| Crystal | Space group | Case | Functional | Remark | Mass-weighted lattice relaxation ΔQ between the +1 and 0 charge states [amu^½ Å] | Maximum displacement of any atom between the q = +1 and q = 0 geometries [angstrom] |
|---|---|---|---|---|---|---|
| monoclinic ZrO2 | P21/c | Cu on Zr's site, net spin 2 μB at charge +1 and 1 μB at charge 0 | DD-r2SCAN | the same atoms are lower as another defect | 2.74 | 0.19 |
| beta-Ga2O3 | No. 12 | N-for-O substitution complexed with interstitial H, O site surrounded by 3 Ga atoms averaging 1.87 Å away, m_tot(q = +1) = 1 μB, m_tot(q = 0) = 0 μB, q = +1 not in its ground-state configuration | HISS | one charge is never the lowest (negative U) | 3.65 | 0.26 |